CHF3 on OH/H-terminated Si(100)-(2×1), one of each per dimer, with the OH groups all on one side of the dimer row, molecular adsorption, coverage 0.85 nm⁻² by ωB97M-V//r²SCAN+rVV10 (remark: not checked against measurements) -> E_ads (negative for stable adsorption) -0.33 eV
Si(OEt)4 adsorbed on amorphous SiO2 with 4.1 Si-CH3 per nm², coverage 0.69 per nm², intact by rev-vdW-DF2//r²SCAN+rVV10 (remark: not checked against measurements; one small patch, and a learned potential made the glass) -> E_ads (negative for stable adsorption) -0.71 eV